Computed values

We ran harmonic transition-state theory on r2SCAN+rVV10//rev-vdW-DF2 on the reaction Ru(Me-amd)2(CO)2* → Ru(CH3NC(CH3)NCH2)(Me-amd)(CO)2* + H* on Ru(0001) precovered with 5.0 CH3 per nm² (1.59 nm² cell, Me-amd: N,N'-dimethylacetamidinate) (remark: the same calculation in rev-vdW-DF2 missed its lab check on clean surfaces' barriers; any barrier to entering the layer is left out; may be too fast, as any rise to the separated fragments isn't counted) and found that its log10 of the reactive sticking probability at 300 °C, assuming no blocking by the layer is 0.0.